Calculated properties

Calculations on Rh in an interstitial position in Si (charge 0, spin 1/2, about C2v symmetry, nucleus: Si with 4 Si at 2.35 to 2.36 Å, 4.44 Å from the atom with the most spin, mean of 4 alike) with r²SCAN on HSE06 geometries (remark: sensitive to the k-mesh; the isotropic part lacks core polarization) yield a ²⁹Si isotropic hyperfine coupling constant of -12.8 MHz and a silicon-29 dipolar hyperfine coupling constant (A∥ − A_iso)/2 of -1.95 MHz.